First-principles data

ordered CdS₀.₅Se₀.₅ (space group P4̄m2)
functional: PET-MAD-S 1.6 (machine-learned potential)
lowest optical phonon at the zone centre (negative if imaginary): 48.11 cm⁻¹

Pb4C3Ge (space group P-43m)
functional: DFT-LDA
volume: 19.8 Å³/atom